- zinc silicate in R3̄: PBE0 theoretical least direct gap 5.53 eV; vs expt.: band gap 5.4 eV (willemite)